Calculated properties

At the HSE06 level, Cl_C–Vac_Si in 4H-silicon carbide (4H polytype, charge +1, spin 1, on the hexagonal site of Si and the quasi-cubic site of C, about Cs symmetry, nucleus: Si with 4 C at 1.83 to 1.91 Å, 1.83 Å from the atom with the most spin, mean of 2 alike) (remark: the isotropic part lacks core polarization) shows a ²⁹Si principal hyperfine coupling constant (smallest in magnitude) of 13.6 MHz, a ²⁹Si principal hyperfine coupling constant (intermediate in magnitude) of 13.8 MHz and a ²⁹Si HF tensor principal value Aii (largest in magnitude) of 14.0 MHz.